## Y3ScCu4Si4 [C2/m]
r²SCAN results
average distance d_avg from Y to the 12 nearest atoms: 3.025 Å
average distance d_avg from Sc to the 12 nearest atoms: 2.950 Å